DFT results

1. indium(III) arsenide [No. 216], (111) intrinsic stacking fault, image separation of 49 Å: DFT-r2SCAN (remark: not checked against measurements) calculated band gap without the fault 0.087 eV
2. CdSe [P63mc], inversion domain boundary of the type IDB* on (11-20), after sliding sideways from the ideal structure, repeated every 30 Å: HSE06 on r2SCAN geometries (remark: not checked against measurements) calculated band gap without the fault 1.545 eV
3. silicon carbide [No. 216], (111) intrinsic stacking fault, normal strain of −3% across the plane (negative = compressive), σ_⊥ held at the resulting value and its work included, one per 49 Å in a periodic cell: DFT-r2SCAN (remark: not checked against measurements) calculated band gap without the fault 1.465 eV
4. aluminum arsenide [No. 216], coherent (111) twin boundary, rotation twin, +2% biaxial in-plane strain (tension positive), recurring with a period of 36 Å: DFT-r2SCAN (remark: not checked against measurements) calculated band gap without the fault 1.684 eV
5. gallium(III) phosphide [No. 216], four-layer hexagonal inclusion on (111), for the pair of interfaces, repeat distance 50 Å: TASK on r2SCAN geometries (remark: not checked against measurements) calculated band gap without the fault 2.381 eV
6. BeO [P63mc], I1 stacking fault on (0001), under 2% compressive biaxial strain in the plane, repeated every 51 Å: DFT-r2SCAN (remark: not checked against measurements) calculated band gap without the fault 8.852 eV
7. Si [Fd-3m], intrinsic stacking fault on (111), under 3% tensile strain along the plane's normal, counting the work against that constant stress, repeated every 45 Å: DFT-r2SCAN (remark: not checked against measurements) calculated band gap without the fault 0.710 eV
8. beryllium telluride [No. 216], coherent (111) twin boundary, twinned by rotation, not reflection, boundary recurring every 36 Å: HSE06 on r2SCAN geometries (remark: not checked against measurements) calculated band gap without the fault 2.690 eV
9. boron nitride [No. 216], antiphase domain boundary on (110), laterally shifted from the ideal geometry, 3% out-of-plane compression, constant-stress work term included, 28 Å between periodic faults: TASK on r2SCAN geometries (remark: not checked against measurements) calculated band gap without the fault 5.197 eV
10. indium(III) nitride [No. 186], (10-10) IDB*, 2% biaxial compressive strain in the plane, periodic repeat of 32 Å: TASK on r2SCAN geometries (remark: not checked against measurements) calculated band gap without the fault 0.622 eV
11. indium(III) phosphide [No. 186], cubic stacking band of 4 layers on (0001), for the pair of interfaces, repeat distance 55 Å: DFT-r2SCAN (remark: not checked against measurements) calculated band gap without the fault 1.100 eV
12. zinc sulphide [No. 216], three-layer twin on (111), for the pair of interfaces, repeat distance 56 Å: DFT-r2SCAN (remark: not checked against measurements) calculated band gap without the fault 2.709 eV
13. C [Fd-3m], inclusion of four hexagonally stacked layers on (111), both faces together, repeated every 51 Å: DFT-r2SCAN (remark: not checked against measurements) calculated band gap without the fault 4.358 eV
14. aluminium phosphide [No. 216], four-layer hexagonal inclusion on (111), for the pair of interfaces, repeat distance 51 Å: HSE06 on r2SCAN geometries (remark: not checked against measurements) calculated band gap without the fault 2.281 eV
15. boron phosphide [No. 216], four-layer hexagonal inclusion on (111), for the pair of interfaces, repeat distance 50 Å: DFT-r2SCAN (remark: not checked against measurements) calculated band gap without the fault 1.410 eV
16. GaAs [P63mc], I2 stacking fault on (0001), repeated every 53 Å: TASK on r2SCAN geometries (remark: not checked against measurements) calculated band gap without the fault 1.676 eV
17. AlN [P63mc], prismatic stacking fault on (11-20), with a shift of 1/2[1-101], repeated every 30 Å: HSE06 on r2SCAN geometries (remark: not checked against measurements) calculated band gap without the fault 5.596 eV